compound, space group, method, remark, formation energy from the elements [eV atom⁻¹]
Zr4PdZn, Cmmm, optPBE-vdW, -, -0.3
AlGeLa, P6/mmm, BLYP, doubtful: it includes the strain energy of another functional's geometry, -0.6
Li2MgBrCl3, Amm2, HSE06, -, -1.9
Ag5Ba2BiSSe5, Cm, HSE06, doubtful: it includes the strain energy of another functional's geometry, -0.8
Ba3MgO, Pm-3m, OFR2, -, -1.1
In2MgS4, P-42m, PBEsol, -, -0.8
Ge2Y3, R-3m, BEEF-vdW, -, -0.5
CsF4PdRb, Pmmm, SevenNet-l3i5 (machine-learned potential), -, -2.2
Ga4NP2Sb, Pmm2, rev-vdW-DF2, -, -0.1
Nb2Pd3Ta, P4/mmm, PBEsol+SOC, doubtful: it includes the strain energy of another functional's geometry, -0.3
B2FeRe, Amm2, SevenNet-l3i5 (machine-learned potential), -, -0.3
CaCoCuLa, Amm2, MACE-MPA-0 (machine-learned potential), -, -0.1
Al2SSe2, Cm, optB88-vdW, doubtful: it includes the strain energy of another functional's geometry, -1.0
AlBaCuSi2, I-4m2, LDA+SOC, doubtful: it includes the strain energy of another functional's geometry, -0.4
AlGeSiZr2, Imm2, PBEsol, -, -0.8
O2S, Aea2, LDA, -, -1.3